Calculated properties

Compound; Case; Theory; Remark; Result
α-cristobalite SiO2(101) with 4.9 single silanols per nm²; "Cr atom (in CrHO3; bonded to 3 O, and to O of the surface) of the adsorbed product of the step O-CrO2Cl* + H2O → O-CrO2(OH)* + HCl (earlier: CrO2Cl2 binds at O-H and loses Cl as HCl), coverage 0.61 per nm²"; r2SCAN ΔSCF on r2SCAN+rVV10 geometries; "its lab check passed, but had no case like this; its calibration, in a metal, may not carry over; the product may have lower forms; less sure, as electrons probably drifted into a level that the hole pulls down; functionals disagree widely; less sure for a transition metal in a compound"; Cr 2p3/2 BE (vs. E_vac of the adsorbate-free surface, one-point calibration to experiment) 585.73 eV
Ir(111), with a quarter layer of O in fcc hollows (2×2); "Cr atom (in C4CrO4; bonded to 4 C, and to 3 Ir of the surface) of reacted Cr(CO)6 (split into C4CrO4 (on Ir), CO2 (with O from the slab, with no bond to the surface) and CO (on Ir)), coverage 0.98 per nm²"; r2SCAN ΔSCF on r2SCAN+rVV10 geometries; "its lab check passed, but had no case like this; its calibration, in a metal, may not carry over; other products may be lower; less sure for a transition metal in a compound"; Cr 2p3/2 binding energy (referenced to the Fermi level, calibrated to one measured line) 574.06 eV